The point defect W_Si in 4H-silicon carbide in P6_3mc (4H polytype, quasi-cubic Si site, charge q = 0, spin moment 2 μB) was studied in HSE06 (partly with r2SCAN force constants) + T-matrix (remark: not checked against measurements; leaves out scattering by the defect's spin or reorientation; from a small supercell, whose images affect the defect strongly), where its lowest resonant phonon-scattering frequency, sharp or broad, from the scattering phase shifts equals 2.6 THz. Within PBEsol (partly with r2SCAN force constants) + T-matrix, interstitial Au in beta-Si3N4 in P63/m (charge +1) (remark: not checked against measurements; the defect's scattering is probably a little low; a charged defect's resonance can depend on the cell's size; this method makes the pure crystal's conductivity far too high) is found to have a lowest resonant phonon-scattering frequency, sharp or broad, from the scattering phase shifts of 1.6 THz.